Calculated properties

Formula & Symmetry & Case & Theory & Result \\
\hline
cubic RuCu7 & Fm-3m & - & DFT (r2SCAN) & density of states N(E) averaged over approximately E_F ± 0.2 eV 0.633 states/eV per atom \\
Hf2CSn MAX phase & P63/mmc & +4.5% shear strain between [1-100] and [0001] & OFR2 & density of states N(E) averaged over approximately E_F ± 0.2 eV 0.380 states/eV per atom \\
rhombohedral MgCu4S3Te2 & R3m & - & DFT (r2SCAN) & density of states N(E) averaged over approximately E_F ± 0.2 eV 0.735 states/eV per atom \\
orthorhombic Cd4SeTe3 & Cmmm & on the lattice of Ca4SeTe3 & WC & density of states N(E) averaged over approximately E_F ± 0.2 eV 0.543 states/eV per atom \\
trigonal PtCuSb2 & P-3m1 & - & DFT (LDA) & density of states N(E) averaged over approximately E_F ± 0.2 eV 0.350 states/eV per atom; avg. Fermi velocity v_F 7.697 10⁵ m/s \\
tetragonal MgCu2VTe4 & I-42m & - & optB88-vdW & density of states N(E) averaged over approximately E_F ± 0.2 eV 0.464 states/eV per atom; spin polarization near E_F 95.22 %; largest local spin magnetic moment μ_spin 1.345 Bohr magnetons \\
trigonal Zr3C2 & P-3m1 & +1.5% biaxial strain in the (11-20) plane & rev-vdW-DF2 & density of states N(E) averaged over approximately E_F ± 0.2 eV 0.499 states/eV per atom; total energy per atom referenced to zero strain 6.512 meV/atom; half-trace of the in-plane stress tensor (compression negative) 4.399 GPa \\
tetragonal HfAg5 & P4/mmm & - & DFT (r2SCAN) & density of states N(E) averaged over approximately E_F ± 0.2 eV 0.506 states/eV per atom; ħω_p (directional average) 5.719 eV; bare in-plane plasma frequency ω_p,ab 6.035 eV; ħω_p,c 5.029 eV; (ρλ)_avg over directions 10.78 10⁻¹⁶ Ω m²; basal-plane ρλ 9.352 10⁻¹⁶ Ω m² \\